Simulation summary

TaRhCu2Ni2 in Imm2 | PET-OMat-S (machine-learned potential) | frequency of the lowest Γ-point optical mode (negative values denote imaginary frequencies) 96.35 cm-1
YFe2Ge2 in I4/mmm | PBEsol+SOC | theoretical electronic band gap 0.00 eV [expt.: band gap 0 eV (ThCr2Si2 type, a metal, no gap)]
titanium(IV) sulfide, freestanding sheet | MACE-MPA-0 (machine-learned potential) | in-plane ⟨Y2D⟩ 85.04 N/m
MoIr7 in P-6m2 | PET-OMat-S (machine-learned potential) | frequency of the lowest Γ-point optical mode (negative values denote imaginary frequencies) 80.75 cm-1
PtZrSe3Te in Pm, uniaxial strain ε = -1.5% along [001] | LDA | theoretical electronic band gap 0.00 eV
Pt2AgAuGa4 in Pm, -1% biaxial strain in the (010) plane | PBEsol | density of states N(E) averaged over approximately EF ± 0.2 eV 0.282 states/eV per atom | energy difference ΔE with respect to the unstrained lattice 1.351 meV/atom | ⟨σ∥⟩ (tension positive) -1.243 GPa
CuWS4 in P2/c, pressure: 2 GPa | r2SCAN | density of states N(E) averaged over approximately EF ± 0.4 eV 0.469 states/eV per atom
Mo2Ir3Co3 in Pm | PBEsol | density of states N(E) averaged over approximately EF ± 0.2 eV 0.818 states/eV per atom | spin polarisation in the vicinity of the Fermi level 6.56 % | largest local magnetic moment (spin contribution) 0.597 μB
WMoCo8Al2 in P3m1 | PBEsol+SOC | density of states N(E) averaged over approximately EF ± 0.4 eV 1.377 states/eV per atom | largest local magnetic moment (spin contribution) 0.515 μB | largest orbital moment magnitude on any atom 0.021 μB
LaAu4Al3 in P4/mmm, lattice fixed to that of LaAu4Ga3 | HSE06 | transverse sound velocity vt of the polycrystalline aggregate 1.734 km s⁻¹ | elastic Debye temperature θD 213.2 K
CaTiH6 in R-3m | r2SCAN | atomic volume 9.7 Å³/atom
LiAgC2N2 in R-3m | PBEsol | frequency of the lowest Γ-point optical mode (negative values denote imaginary frequencies) 62.42 cm-1 | optical absorption threshold at 10 per micron 1.882 eV | 589 nm reflectivity 29.08 % | real part of the complex refractive index at 589 nm 2.575 | extinction coefficient κ (λ = 589 nm) 1.320 | real part of the complex refractive index at 193 nm 2.312
LaRu4Sb12 in Im-3 | PBEsol | formation enthalpy -0.38 eV per atom
EuPtGe3 in I4mm, sheared by +2.25% between the [100] and [001] axes | MACE-MPA-0 (machine-learned potential) | energy difference ΔE with respect to the unstrained lattice 1.277 meV/atom | shear stress σs 0.878 GPa
Sc2Pd2Pb in P4/mbm, (110) biaxial strain, ε = +1.5% | r2SCAN-L | density of states N(E) averaged over approximately EF ± 0.2 eV 0.548 states/eV per atom
Ti3Au5 in P4/mmm, sheared by +0.75% between the [001] and [100] axes | PBEsol | theoretical electronic band gap 0.00 eV
Ba2PbS3 in P-3m1 | DD-r2SCANH | theoretical direct gap Eg,dir 3.187 eV
Sn3S4Te2 in P-3m1 | HSE06 (remark: doubtful: it includes the strain energy of another functional's geometry) | formation enthalpy -0.22 eV per atom
calcium molybdate in I41/a, pressure: 16 GPa | LDA (remark: doubtful) | hole eff. mass (directional harmonic avg.) 2.190 m0
Cd3HgZn6S10 in Pm | PET-MAD-S 1.6+D3(BJ) (machine-learned potential) | formation enthalpy -0.89 eV per atom
Sr8AuN4 in R-3m, sheared by +3.6% between the [11-20] and [0001] axes | r2SCAN | mean nearest-neighbour (NN) spacing 2.642 Å | shortest Sr nearest-neighbour distance 2.589 Å | longest Sr–X distance (X = first-shell neighbor) 2.636 Å
NiO2F in C2221 | optB86b-vdW | density of states N(E) averaged over approximately EF ± 0.2 eV 0.560 states/eV per atom
Zr2Ir3CuSi4 in P-4m2, (001) biaxial strain, ε = +3% | MACE-MPA-0 (machine-learned potential) | energy difference ΔE with respect to the unstrained lattice 7.393 meV/atom | ⟨σ∥⟩ (tension positive) 2.935 GPa
MnFe5CoNi in Immm, (001) biaxial strain, ε = -1.5% | PBEsol | net magnetization 2.01 Bohr magnetons per atom
Ni7Sb in P-6m2 | PBEsol | net magnetization 0.22 Bohr magnetons per atom
Mg3WN4 in C2/m, (001) biaxial strain, ε∥ = +1%, ε⊥ = 0 | r2SCAN | theoretical direct gap Eg,dir 2.961 eV
Ru7Al in Fm-3m, +2.25% shear strain between [110] and [001] | PBEsol (remark: doubtful) | density of states N(E) averaged over approximately EF ± 0.2 eV 1.133 states/eV per atom | energy difference ΔE with respect to the unstrained lattice 3.933 meV/atom
α-chromium metal, (001) biaxial strain, ε = +1% | r2SCAN | density 7.591 g/cc | mean nearest-neighbour (NN) spacing 2.454 Å | shortest Cr nearest-neighbour distance 2.454 Å | longest Cr–X distance (X = first-shell neighbor) 2.454 Å | strain perpendicular to the (001) plane -0.564 % [expt.: unstrained Cr (Im-3m): density 7200 kg/m³, or 7.2 g/cm³ (at STP)]
C4H10N12O8 in C2/c, pressure: 1.5 GPa | r2SCAN+D3(BJ) | longest O–X distance (X = first-shell neighbor) 1.461 Å | dilatation ΔV/V -7.431 %
SrCaZnP2 in Cmc21, (001) biaxial strain, ε = -1% | PBEsol | energy difference ΔE with respect to the unstrained lattice 1.780 meV/atom | ⟨σ∥⟩ (tension positive) -1.222 GPa
carbon dioxide-III | RPA@r2SCAN | relative energy vs. the P42/mnm polymorph 11.94 meV/atom
Li2WS4 in I-42m | r2SCAN (remark: doubtful: it includes the strain energy of another functional's geometry) | formation enthalpy -1.01 eV per atom